Simulation summary

With rev-vdW-DF2, we obtain for Al(CH3)3Br* dissociation into Al(CH3)3* and Br* on Al-terminated Al3Ta(110) with 8.6 preadsorbed C atoms per nm² (1.4 nm² surface supercell) (remark: the layer has a lower arrangement that the search missed; the surface itself rearranges; counts from the reactant's rearranged layer; may include a further rebuilding of the surface) a d(Al–Br) at the transition state for the bond being cleaved of 4.04 Å, an imaginary frequency of the transition state (magnitude, rigid slab) of 45 cm^-1 and a ZPVE correction to the forward barrier height of -0.05 eV.